Sc<sub>6</sub>Ru<sub>7</sub>Ga<sub>16</sub> in Fm-3m, cubic
functional: r2SCAN
absorption of a small sphere in water (400 to 700 nm): 20 μm²/μm³
absorption of a small sphere in water (700 to 1350 nm): 5.5 μm²/μm³

La<sub>3</sub>MgIn<sub>2</sub> in P-3m1, trigonal
functional: r2SCAN
interband ε2 (0.5 eV): 40
interband ε2 (0.75 eV): 29
interband ε2 (1 eV): 37
interband ε2 (1.25 eV): 36
interband ε2 (1.5 eV): 31
interband ε2 (2 eV): 23